Calculations on Cr1 O2 Sn1 (P6_3/mmc) (+1.5% (11-20) biaxial strain, out-of-plane dimension fixed) with HSE06 yield a calculated band gap of 0.0 eV.
Calculations on Al4 As1 Sb3 (P3m1) (+3% strain along [0001], no Poisson relaxation) with HSE06 yield a calculated smallest valence-to-conduction band gap at the same k-point of 0.870 eV.